First-principles data

Formula	Space group	System	Theory	Theoretical band gap [eV]
Mg5 Se4 Te1(100) slab	#119	4.3 Å thick	r2SCAN meta-GGA	2.97